Crystal	Symmetry	Method	ΔE relative to Fm-3m [meV per atom]
Pb2ZrNbO6	P4mm	SevenNet-l3i5 (machine-learned potential)	-2.57